Calculated properties

RPBE run on Zr at the Σ5 (001) twist grain boundary in bcc Mo, one solute atom per 0.99 nm² (remark: the same calculation in r2SCAN missed its lab check) finished: ΔE_seg for the most stable segregation site, bulk Mo substitutional reference (negative = attractive) = -0.55 eV